DFT results

In6WO12 [R-3, rhombohedral], -0.75% (11-20) biaxial strain; DFT-r2SCAN; theoretical band gap 2.74 eV